Simulation summary

low-cristobalite SiO2(101) carrying 4.9 single (Q³) SiOH groups per 100 Å², reaction O-H* + Si(NMe2)4 → O-Si(NMe2)3* + HNMe2 (first ligand exchange), 1.63 nm² cell by r2SCAN+rVV10 (remark: charges from the smooth valence density) => Bader partial charge q of the O reaction center in the transition state -1.55 e, Bader partial charge q of the H reaction center in the transition state 0.56 e, Bader partial charge q of the Si reaction center in the transition state 3.06 e, Bader partial charge q of the N reaction center in the transition state -1.42 e